Hg3CdH4 (Immm, #71) / r²SCAN+rVV10 / nearest neighbours (H–H): 0.75 Å / nearest neighbours (Hg–Cd): 2.87 Å / nearest neighbours (Hg–Hg): 3.26 Å
La5MnOs3O16 (P-1, #2), Os-189 Moessbauer spectrometry / r2SCAN / mean isomer shift against a source of ¹⁸⁹Ir: -0.25 mm/s